DFT results

ordered InTe0.5Se0.5 in Cm, under biaxial strain of -1.2% in the (001) plane by PBE+D3(BJ) (remark: doubtful) -> hole effective mass m_h* harmonically averaged over directions 0.139 m_e
GaAlN2 in P3m1, -2% biaxial strain in the (0001) plane by GLLB-SC -> hole effective mass m_h* harmonically averaged over directions 0.707 m_e
orthorhombic gadolinium scandate, +3% [100] uniaxial strain, lateral dimensions fixed by PBE -> hole effective mass m_h* harmonically averaged over directions 1.008 m_e, maximum site-projected spin moment 6.778 μB, elastic strain energy 9.910 meV per atom, uniaxial stress (+ tensile, − compressive) 8.504 GPa
PbSrSn2O6 in Fm-3m by PBEsol (remark: doubtful) -> hole effective mass m_h* harmonically averaged over directions 1.153 m_e
LaLuNb2O8 in I-4 by RPBE (remark: doubtful) -> hole effective mass m_h* harmonically averaged over directions 2.229 m_e
ScAlO3 in R3c by PBEsol -> hole effective mass m_h* harmonically averaged over directions 1.058 m_e
Cu3TaAs2I2 in Cmm2, under biaxial strain of -1.5% in the (010) plane by r2SCAN -> hole effective mass m_h* harmonically averaged over directions 0.433 m_e
Cd3SeTe2 in Imm2, -1.5% biaxial strain in the (010) plane by PBEsol -> hole effective mass m_h* harmonically averaged over directions 0.133 m_e, elastic strain energy 3.333 meV per atom, average in-plane stress (σ_xx + σ_yy)/2 (tensile > 0) -1.050 GPa
ordered Hf0.5Zr0.5SiO4 in I-4, under uniaxial strain of +2% in the [001] direction by PBE -> hole effective mass m_h* harmonically averaged over directions 1.540 m_e
Bi2Sb4Se6Te3, sheet, -2.4% biaxial strain in its plane by PBE+D3(BJ) -> hole effective mass m_h* harmonically averaged over directions 1.085 m_e
Sc2InGa3N6 in Pm, under biaxial strain of +0.75% in the (010) plane by PBEsol (remark: doubtful) -> hole effective mass m_h* harmonically averaged over directions 0.528 m_e
ordered Cd0.75Zn0.25S0.5Se0.5 in R3m, under biaxial strain of -1.5% in the (11-20) plane by PBEsol -> hole effective mass m_h* harmonically averaged over directions 0.220 m_e, elastic strain energy 3.482 meV per atom, average in-plane stress (σ_xx + σ_yy)/2 (tensile > 0) -1.351 GPa
CsKMgSe2 in P-4m2, external pressure of 4.5 GPa by PBEsol (remark: doubtful) -> hole effective mass m_h* harmonically averaged over directions 1.101 m_e
cubic spinel zinc indium sulfide by GLLB-SC -> hole effective mass m_h* harmonically averaged over directions 0.975 m_e
Cu3Cl2Br in Immm by revPBE (remark: doubtful) -> hole effective mass m_h* harmonically averaged over directions 0.969 m_e
TiGeC2 in P6_3mc by PBEsol (remark: doubtful) -> hole effective mass m_h* harmonically averaged over directions 1.052 m_e